Simulation summary

With LAK on r²SCAN geometries, we obtain for a Zn atom (bonded to 4 O; 3.00 Å from the defect) at an O vacancy holding one H (charge -1; as H on metal; the missing O was bonded to 2 Ga and 1 Zn; nearest metals Ga at 1.6 Å, Zn at 1.7 Å, Ga at 2.1 Å, Ga at 3.1 Å and Zn at 3.5 Å) in InGaZnO4 quenched into the amorphous state at 3 K ps⁻¹ (remark: such values missed their lab check; a learned potential made the glass; it may ionize in a larger cell; metals trap two of the electrons, and in HSE06 such forms are almost never as stable as charge +1) a ⁶⁷Zn quadrupole coupling C_Q (eQV_zz/h) of -8.5 MHz.

Calculations on a Zn atom (bonded to 4 O at 1.91 to 2.06 Å) in amorphous In-Ga-Zn oxide (In:Ga:Zn = 5:1:3) (defect-free, quenched sample 4) with HSE06 on r²SCAN geometries (remark: such values missed their lab check; a learned potential made the glass; the sign means little, as η is near 1) yield a ⁶⁷Zn quadrupole coupling C_Q (eQV_zz/h) of 17.9 MHz.

Calculations on a Zn atom (neighbours O at 2.06, 2.10, 2.12 and 2.41 Å; H at 1.55 Å; nearest metal In at 2.88 Å; 1.55 Å from the defect) at interstitial H (charge -1; as H on metal; nearest metals Zn at 1.5 Å, Ga at 2.1 Å, In at 3.3 Å, Zn at 3.4 Å and Ga at 3.5 Å) in non-crystalline In–Ga–Zn oxide with [In]:[Ga]:[Zn] = 1:2:1 with HSE06 on r²SCAN geometries (remark: such values missed their lab check; a learned potential made the glass; usually not the lowest form at this charge; includes a lasting rearrangement of the glass) yield a ⁶⁷Zn quadrupole coupling C_Q (eQV_zz/h) of -32.0 MHz and an EFG tensor asymmetry of 0.32.

Calculations on a Zn atom (with a share of the trapped electrons; neighbours O at 1.98, 2.04 and 2.04 Å; nearest metal Zn at 2.49 Å; 1.51 Å from the defect) at an O vacancy (charge 0; the missing O was bonded to 4 Zn; nearest metals Zn at 1.5 Å, Zn at 1.5 Å, Zn at 1.8 Å, Ga at 2.9 Å and Zn at 3.0 Å) in a-Ga-Zn-O (cation ratio Ga:Zn = 1:2) with HSE06 on r²SCAN geometries (remark: such values missed their lab check; a learned potential made the glass) yield a ⁶⁷Zn quadrupole coupling C_Q (eQV_zz/h) of 9.1 MHz and an EFG tensor asymmetry of 0.58.

Calculations on a Zn atom (bonded to 4 O at 1.91 to 2.10 Å) in amorphous In-Ga-Zn oxide (In:Ga:Zn = 5:1:6) (defect-free, quenched sample 1) with LAK on r²SCAN geometries (remark: such values missed their lab check; a learned potential made the glass) yield a ⁶⁷Zn quadrupole coupling C_Q (eQV_zz/h) of 22.8 MHz.

With DFT (r2SCAN), we obtain for a Zn atom (bonded to 4 O at 1.86 to 2.19 Å) in amorphous In-Ga-Zn oxide (In:Ga:Zn = 3:1:2) (defect-free, quenched sample 7) (remark: such values missed their lab check; a learned potential made the glass) a ⁶⁷Zn quadrupole coupling C_Q (eQV_zz/h) of -32.6 MHz and an EFG tensor asymmetry of 0.79.

Calculations on a Zn atom (bonded to 4 O; 3.71 Å from the defect) at interstitial H (charge -1; as H on metal; nearest metals Ga at 1.6 Å, Zn at 2.1 Å, In at 2.7 Å, Zn at 3.2 Å and Ga at 3.3 Å) in non-crystalline In–Ga–Zn oxide with [In]:[Ga]:[Zn] = 1:3:6 with DFT (r2SCAN) (remark: such values missed their lab check; a learned potential made the glass; usually not the lowest form at this charge; includes a lasting rearrangement of the glass) yield a ⁶⁷Zn quadrupole coupling C_Q (eQV_zz/h) of -23.8 MHz and an EFG tensor asymmetry of 0.78.

Calculations on a Zn atom (bonded to 4 O; 3.47 Å from the defect) at interstitial H (charge -1; as H on metal; nearest metals Zn at 1.6 Å, Zn at 1.9 Å, In at 2.7 Å, Zn at 2.9 Å and Zn at 2.9 Å) in a-In-Zn-O (cation ratio In:Zn = 1:3) with LAK on r²SCAN geometries (remark: such values missed their lab check; a learned potential made the glass; usually not the lowest form at this charge; includes a lasting rearrangement of the glass) yield a ⁶⁷Zn quadrupole coupling C_Q (eQV_zz/h) of 23.1 MHz.